DFT results

We ran RPBE at r²SCAN's lattice on the complex formed by Si replacing Zr and Ge replacing Zr (Si_Zr–Ge_Zr) in monoclinic zirconium(IV) oxide (charge 0, C1 symmetry) and found that its interatomic distance d_Si–O from the defect Si, averaged over 4 adjacent O atoms is 1.680 Å.